compound  system  functional  remark  C44 [GPa]  C55 [GPa]  C66 [GPa]
Hf0.5Zr0.5O2 (polar orthorhombic, No. 29) doped with La and Mo on 12.5% and 6.25% of the cation sites respectively  fully relaxed (zero stress), one Hf13Zr13La4Mo2O64 SQS realization, single ferroelectric domain, Voigt axes 1 ∥ long lattice vector and 3 ∥ P counted from fluorite  HSE06  not checked against measurements; the polar phase is strongly distorted  63  27  75
polar orthorhombic (Pca21) HfO2 with N on 3.12% of the anion sites and compensating vacancies on 1.56% of the O sites  (001) film at 0% biaxial strain, Hf32O61N2 cell, single domain, axis 1 the long one and 3 along the polarization as counted from fluorite  r2SCAN  not checked against measurements  92  89  127
ZrO2 (orthorhombic, Pca21, polar) with 1.56% of the anions replaced by N and 1.56% by H  zero external stress, Zr32O62NH periodic cell, one domain, index 1 for the long axis and 3 for the polar axis, pointing along P relative to fluorite  PBEsol  not checked against measurements  80  84  117
HfO2 (polar orthorhombic, No. 29) doped with Sc and V on 3.12% and 3.12% of the cation sites respectively  fully relaxed (zero stress), one Hf30ScVO64 SQS realization, single ferroelectric domain, Voigt axes 1 ∥ long lattice vector and 3 ∥ P counted from fluorite  HSE06  not checked against measurements  90  73  118
La-doped ferroelectric HfO2 (Pca21, 12.5% cation substitution, 3.12% of O sites vacant for charge compensation) with dopants filling adjacent (001) cation planes one after another  zero external stress, Hf28La4O62 periodic cell, one domain, index 1 for the long axis and 3 for the polar axis, pointing along P relative to fluorite  HSE06  not checked against measurements; the polar phase is strongly distorted  74  67  88
polar orthorhombic ZrO2 (space group Pca2_1) with 6.25% of the cations replaced by Y and 3.12% of the anions replaced by H  fully relaxed (zero stress), one Zr30Y2O62H2 SQS realization, single ferroelectric domain, Voigt axes 1 ∥ long lattice vector and 3 ∥ P counted from fluorite  r2SCAN  not checked against measurements  83  77  112
polar orthorhombic ZrO2 (space group Pca2_1) with 3.12% of the cations replaced by Sc and 1.56% of the anions replaced by H  fully relaxed (zero stress), one Zr31ScO63H SQS realization, single ferroelectric domain, Voigt axes 1 ∥ long lattice vector and 3 ∥ P counted from fluorite  LDA  not checked against measurements  85  92  127
Al-doped ferroelectric ZrO2 (Pca21, 12.5% cation substitution, 3.12% of O sites vacant for charge compensation) with dopants filling adjacent (001) cation planes one after another  zero external stress, Zr28Al4O62 periodic cell, one domain, index 1 for the long axis and 3 for the polar axis, pointing along P relative to fluorite  PBEsol  not checked against measurements  54  32  86
HfO2 (polar orthorhombic, No. 29) doped with Ga and V on 9.38% and 9.38% of the cation sites respectively  fully relaxed (zero stress), one Hf26Ga3V3O64 SQS realization, single ferroelectric domain, Voigt axes 1 ∥ long lattice vector and 3 ∥ P counted from fluorite  r2SCAN+rVV10  not checked against measurements  77  46  88
polar orthorhombic (Pca21) HfO2 with Se on 6.25% of the anion sites  zero external stress, Hf32O60Se4 periodic cell, one domain, index 1 for the long axis and 3 for the polar axis, pointing along P relative to fluorite  r2SCAN  not checked against measurements  71  83  104
HfO2 (polar orthorhombic, No. 29) doped with Ba and W on 6.25% and 6.25% of the cation sites respectively  fully relaxed (zero stress), one Hf28Ba2W2O64 SQS realization, single ferroelectric domain, Voigt axes 1 ∥ long lattice vector and 3 ∥ P counted from fluorite  r2SCAN  not checked against measurements  76  55  87
polar orthorhombic (Pca21) Hf0.5Zr0.5O2 with La on 9.38% of the cation sites and V on 9.38% of the cation sites  stress-free, one quasi-random Hf13Zr13La3V3O64 cell, single domain, axis 1 the long one and 3 along the polarization as counted from fluorite  LDA  not checked against measurements  66  47  81